Ca1 Se1 Sr1 Te1 (R3m) by PET-MAD-S 1.6 (machine-learned potential) (remark: without LO-TO splitting) → top zone-centre optical mode 211 1/cm
In1 K2 S4 Sc1 (P$\bar{3}$m1) by HSE06 (remark: without LO-TO splitting) → top zone-centre optical mode 360 1/cm
Ga3 Gd1 O6 (R3), under uniaxial strain of -1.2% in the [0001] direction by PET-OMat-S (machine-learned potential) (remark: without LO-TO splitting) → top zone-centre optical mode 638 1/cm
Mg4 S7 Se1 Zn4 (P3m1) by r2SCAN (remark: without LO-TO splitting) → top zone-centre optical mode 412 1/cm
Cl6 Lu1 Rb3 (R$\bar{3}$) by optPBE-vdW (remark: without LO-TO splitting) → top zone-centre optical mode 270 1/cm
Br3 Cl1 Fr4 (Pm$\bar{3}$m) by HSE06 (remark: without LO-TO splitting) → top zone-centre optical mode 70 1/cm
Hf1 Ir2 La1 (P4/mmm) by HSE06 (remark: without LO-TO splitting) → top zone-centre optical mode 184 1/cm
Cs1 Lu1 O2 (P6$_3$/mmc), constrained to the RbLuO$_2$ lattice by PBEsol (remark: without LO-TO splitting) → top zone-centre optical mode 515 1/cm
Al2 As6 Ga3 Tl1 (P3m1) by SevenNet-0 (machine-learned potential) (remark: without LO-TO splitting) → top zone-centre optical mode 313 1/cm
Au2 Mg1 Se3 Sn1 Te1 (Cm) by PET-OMat-S (machine-learned potential) (remark: without LO-TO splitting) → top zone-centre optical mode 268 1/cm
CdAl4As4Te (R3m), on the lattice of CdAl4P4Te by r2SCAN (remark: without LO-TO splitting) → top zone-centre optical mode 406 1/cm
Al1 In1 Mo2 O8 (P$\bar{3}$m1), (0001) in-plane biaxial strain of +0.5% by r2SCAN (remark: without LO-TO splitting) → top zone-centre optical mode 1001 1/cm
As4 Be1 Cu1 Ge2 (I$\bar{4}$2m) by r2SCAN (remark: without LO-TO splitting) → top zone-centre optical mode 485 1/cm
InAl4PAs4 (R3m), -0.75% uniaxial strain along [0001] by r2SCAN (remark: without LO-TO splitting) → top zone-centre optical mode 441 1/cm
Heusler ScNi$_2$In by HSE06 (remark: without LO-TO splitting) → top zone-centre optical mode 240 1/cm
Ba5AsP7 (Cm) by PET-OMat-S (machine-learned potential) (remark: without LO-TO splitting) → top zone-centre optical mode 408 1/cm